First-principles data

* clean RuAl(110), Al atom (in C2H6Al; bonded to 2 C, and to 2 Ru of the surface) of reacted AlMe2Cl (split into C2H6Al (on Ru) and Cl (on Al and Ru)), surface coverage 1.00 nm⁻²: r2SCAN ΔSCF on r2SCAN+rVV10 geometries (remark: not checked against measurements; other products may be lower) Al 2p3/2 CLS (reference: Al bonded to 2 C and Cl in AlMe2Cl gas, WF of the adsorbate-free surface added) -3.12 eV, initial-state part of the Al 2p3/2 shift (relative to Al bonded to 2 C and Cl in gaseous AlMe2Cl, after adding the adsorbate-free surface's work function) 0.03 eV, final-state (screening) part of the Al 2p3/2 shift (relative to Al bonded to 2 C and Cl in gaseous AlMe2Cl, after adding the adsorbate-free surface's work function) -3.15 eV